Within ωB97M-V//r2SCAN+rVV10, the reaction Hf(N2H4)* + N2H4(g) → Hf(N2H4)2* at a top Hf atom (originally bonded to 6 F; already out on the surface, 6.3 Å from its lattice site) on m-HfO₂(1̄11) fluorinated to 18.3 F per nm² (surface: rebuilt, cell area: 1.31 nm²) (remark: not checked against measurements; the surface has many rebuilt forms, and lower ones may exist; the surface is metastable, as it has a lower form) is found to have an energy of reaction for ligand uptake of -1.73 eV.